First-principles data

| Formula | Symmetry | System | Theory | Remark | Result |
|---|---|---|---|---|---|
| cobalt disilicide | Fm-3m, No. 225 | freestanding 3.07 nm thick membrane with (111) surface orientation, made, atomic layers: 30, termination: Si on Co (both faces), unrelaxed first interlayer spacing: 0.77 Å, temperature: 300 K, current direction: [1-21] | r2SCAN | not checked against measurements | ballistic conductance per width 30.1 G₀/nm; ballistic conductance per cross-sectional area 0.761 ×10¹⁵ S/m²; ratio to the bulk's ballistic conductance per area 0.938; ratio to the bulk's conductivity (at the same constant relaxation time) 0.784 |
| Rh | Fm-3m | free-standing 0.66 nm thick (111) film, 3 atomic layers, with 8 O atoms/nm² adsorbed in an ordered layer on the top face, 300 K, current along [1-21] | PBEsol on rescaled r2SCAN geometries | not checked against measurements; functionals differ widely on its moments | ballistic conductance per width (Fermi level shifted by -0.2 eV) 14.0 G₀/nm; ballistic conductance per width (Fermi level shifted by -0.1 eV) 12.9 G₀/nm; ballistic conductance per width (Fermi level shifted by +0.1 eV) 13.2 G₀/nm; ballistic conductance per width (Fermi level shifted by +0.2 eV) 13.0 G₀/nm |
| gold | Fm-3m, No. 225 | freestanding 0.73 nm thick membrane with (110) surface orientation, made, 5-monolayer film, J ∥ [1-10], 300 K | PBEsol + non-self-consistent spin-orbit coupling on rescaled r2SCAN geometries | not checked against measurements | ballistic conductance per width 9.29 G₀/nm; ballistic conductance per cross-sectional area 0.997 ×10¹⁵ S/m²; ratio to the bulk's ballistic conductance per area 1.09; ratio to the bulk's conductivity (at the same constant relaxation time) 1.01 |
| nickel monoaluminide | Pm-3m, No. 221 | freestanding 3.04 nm thick membrane with (110) surface orientation, made, slab of 15 atomic layers, ordered O adlayer (8.6 atoms/nm²) on the top surface, 300 K, transport along [001] | r2SCAN | not checked against measurements | ballistic conductance per width 32.3 G₀/nm; ballistic conductance per cross-sectional area 0.825 ×10¹⁵ S/m²; ratio to the bulk's ballistic conductance per area 0.835; ratio to the bulk's conductivity (at the same constant relaxation time) 0.669; ratio to the clean film's ballistic conductance (along the same crystal direction) 0.876 |
| elemental ruthenium | P6₃/mmc, No. 194 | freestanding 1.41 nm thick membrane with (10-10) surface orientation, made, 12 atomic planes, top and bottom Ru-terminated and truncated 0.78 Å above the next plane, [1-210] transport at 300 K | PBEsol on rescaled r2SCAN geometries | not checked against measurements; functionals differ widely on its moments | ballistic conductance per width (Fermi level shifted by -0.2 eV) 21.4 G₀/nm; ballistic conductance per width (Fermi level shifted by -0.1 eV) 23.5 G₀/nm; ballistic conductance per width (Fermi level shifted by +0.1 eV) 25.4 G₀/nm; ballistic conductance per width (Fermi level shifted by +0.2 eV) 24.4 G₀/nm |
| Mo | Im-3m | free-standing 0.67 nm thick (110) film, 3 atomic layers, with 7.1 H atoms/nm² adsorbed in an ordered layer on the top face, 300 K, current along [001] | RPBE on rescaled r2SCAN geometries | not checked against measurements | ballistic conductance per width (Fermi level shifted by -0.2 eV) 10.5 G₀/nm; ballistic conductance per width (Fermi level shifted by -0.1 eV) 10.0 G₀/nm; ballistic conductance per width (Fermi level shifted by +0.1 eV) 11.4 G₀/nm; ballistic conductance per width (Fermi level shifted by +0.2 eV) 11.6 G₀/nm |
| NiSi | Pnma | free-standing 0.67 nm thick (010) film, 4 atomic layers, with 3.5 F atoms/nm² adsorbed in an ordered layer on the top face, 300 K, current along [100] | RPBE on rescaled r2SCAN geometries | not checked against measurements | ballistic conductance per width 4.63 G₀/nm; ballistic conductance per cross-sectional area 0.529 ×10¹⁵ S/m²; ratio to the bulk's ballistic conductance per area 0.830; ratio to the bulk's conductivity (at the same constant relaxation time) 0.487; ratio to the clean film's ballistic conductance (along the same crystal direction) 0.811 |
| tungsten monocarbide | P-6m2, No. 187 | freestanding 0.51 nm thick membrane with (10-10) surface orientation, made, 4 atomic layers thick, inequivalent surfaces, C termination on top, current in the [0001] direction at 300 K | r2SCAN | not checked against measurements; magnetic here, unlike the bulk, perhaps spuriously; functionals differ widely on its moments | ballistic conductance per width 7.09 G₀/nm; ballistic conductance per cross-sectional area 1.09 ×10¹⁵ S/m²; ratio to the bulk's ballistic conductance per area 4.91; ratio to the bulk's conductivity (at the same constant relaxation time) 3.73; share of the ballistic conductance in the majority spin channel 43 % |
| RuAl | Pm-3m | free-standing 0.63 nm thick (110) film, 3 atomic layers, with 7.9 N atoms/nm² adsorbed in an ordered layer on the top face, 300 K, current along [001] | RPBE on rescaled r2SCAN geometries | not checked against measurements | ballistic conductance per width (Fermi level shifted by -0.2 eV) 8.72 G₀/nm; ballistic conductance per width (Fermi level shifted by -0.1 eV) 8.32 G₀/nm; ballistic conductance per width (Fermi level shifted by +0.1 eV) 4.87 G₀/nm; ballistic conductance per width (Fermi level shifted by +0.2 eV) 5.33 G₀/nm |
| tungsten silicide | I4/mmm, No. 139 | freestanding 1.95 nm thick membrane with (001) surface orientation, made, atomic layers: 15, termination: Si on W (both faces), unrelaxed first interlayer spacing: 1.29 Å, temperature: 300 K, current direction: [110] | r2SCAN | not checked against measurements | ballistic conductance per width (Fermi level shifted by -0.2 eV) 8.78 G₀/nm; ballistic conductance per width (Fermi level shifted by -0.1 eV) 6.22 G₀/nm; ballistic conductance per width (Fermi level shifted by +0.1 eV) 6.23 G₀/nm; ballistic conductance per width (Fermi level shifted by +0.2 eV) 7.75 G₀/nm |
| platinum | Fm-3m, No. 225 | freestanding 2.94 nm thick membrane with (100) surface orientation, made, 15-monolayer film, J ∥ [001], 300 K | PBEsol + non-self-consistent spin-orbit coupling | not checked against measurements | ballistic conductance per width (Fermi level shifted by -0.2 eV) 57.4 G₀/nm; ballistic conductance per width (Fermi level shifted by -0.1 eV) 56.8 G₀/nm; ballistic conductance per width (Fermi level shifted by +0.1 eV) 44.6 G₀/nm; ballistic conductance per width (Fermi level shifted by +0.2 eV) 42.1 G₀/nm |
| copper dialuminide | I4/mcm, No. 140 | freestanding 0.8 nm thick membrane with (100) surface orientation, made, 8 atomic planes thick, aluminum outermost on each side, initially 1.09 Å from the aluminum plane beneath, conduction along [001] at 300 K | r2SCAN | not checked against measurements | ballistic conductance per width 8.18 G₀/nm; ballistic conductance per cross-sectional area 0.793 ×10¹⁵ S/m²; ratio to the bulk's ballistic conductance per area 0.711; ratio to the bulk's conductivity (at the same constant relaxation time) 0.761 |